First-principles data

AgCuZnAl [P4mm] was studied in r2SCAN meta-GGA, where its density of states within about 0.2 eV of the Fermi energy equals 0.176 states/eV per atom, its average electron speed at the Fermi level equals 11.75 10⁵ m/s, its Drude ħω_p (rms average over x, y and z) equals 7.402 eV, its ab-plane unscreened plasma frequency equals 7.784 eV, its ħω_p,c equals 6.574 eV and its ρ_0λ averaged over transport directions equals 11.86 10⁻¹⁶ Ω m².
Within HISS, Ti2NbSiC4 [P3m1] is found to have a density of states within about 0.2 eV of the Fermi energy of 0.397 states/eV per atom.
Within HSE06 hybrid DFT, HfNbSe2Te2 [P-3m1] is found to have a density of states within about 0.2 eV of the Fermi energy of 0.391 states/eV per atom.
Within r2SCAN meta-GGA, TiScN [P-6m2] is found to have a density of states within about 0.2 eV of the Fermi energy of 0.408 states/eV per atom, a Drude ħω_p (rms average over x, y and z) of 2.279 eV, an ab-plane unscreened plasma frequency of 2.359 eV, a ħω_p,c of 2.108 eV, a ρ_0λ averaged over transport directions of 29.29 10⁻¹⁶ Ω m² and a ρλ figure of merit for basal-plane transport of 28.96 10⁻¹⁶ Ω m².
Within SCAN+rVV10, cubic Laves phase Cr2Ta is found to have a density of states within about 0.2 eV of the Fermi energy of 0.901 states/eV per atom.
Within HSE06 hybrid DFT, Co2SrGeP [I4mm] is found to have a density of states within about 0.2 eV of the Fermi energy of 0.277 states/eV per atom.
MgNi3S4 [P-43m] was studied in HSE06 hybrid DFT, where its density of states within about 0.2 eV of the Fermi energy equals 0.535 states/eV per atom.
Within r²SCAN+SOC, Zn2Zr3Hf [P4mm] (cell parameters taken from HfZr3Au2) is found to have a density of states within about 0.2 eV of the Fermi energy of 0.839 states/eV per atom.
Within DFT (PBEsol), GaTi6O [R-3] is found to have a density of states within about 0.2 eV of the Fermi energy of 0.931 states/eV per atom, an arithmetic mean of the Voigt and Reuss shear moduli of 64.49 GPa, a modulus of elasticity (Hill average) of 167.7 GPa, an elastic tensor component C11 of 230.8 GPa, an elastic tensor component C12 of 90.47 GPa and an elastic tensor component C13 of 89.87 GPa.
PtNiNb [C2/c] (+4.5% (001) biaxial strain) was studied in AM05, where its density of states within about 0.2 eV of the Fermi energy equals 0.734 states/eV per atom.
La4Ag3Zn [P4/mmm] (at 2 GPa) was studied in DFT-LDA, where its density of states within about 0.2 eV of the Fermi energy equals 1.042 states/eV per atom.
Al3GaN3Sb [Cm] was studied in HSE06 hybrid DFT (remark: doubtful), where its density of states within about 0.2 eV of the Fermi energy equals 0.154 states/eV per atom.
Within MS0, Rh3Nb [Pm-3m] (-3% (111) biaxial strain) is found to have a density of states within about 0.2 eV of the Fermi energy of 0.410 states/eV per atom, an average electron speed at the Fermi level of 6.192 10⁵ m/s, an E(ε) − E(0) of 58.43 meV atom⁻¹ and an average in-plane stress (tensile positive) of -22.89 GPa.
V3HfCN3 [I4mm] was studied in r2SCAN meta-GGA, where its density of states within about 0.2 eV of the Fermi energy equals 0.762 states/eV per atom.
Within DFT (PBEsol), Sn2CGe [P63mc] (-3.6% biaxial strain in the (10-10) plane, other dimensions held) is found to have a density of states within about 0.2 eV of the Fermi energy of 0.196 states/eV per atom, an E(ε) − E(0) of 35.52 meV atom⁻¹ and an average in-plane stress (tensile positive) of -7.887 GPa.
Within DFT (PBEsol), Ti2CO [I41/amd] is found to have a density of states within about 0.2 eV of the Fermi energy of 0.379 states/eV per atom, an arithmetic mean of the Voigt and Reuss shear moduli of 167.8 GPa, a modulus of elasticity (Hill average) of 409.6 GPa, an elastic tensor component C11 of 572.0 GPa, an elastic tensor component C12 of 114.0 GPa and an elastic tensor component C13 of 104.6 GPa.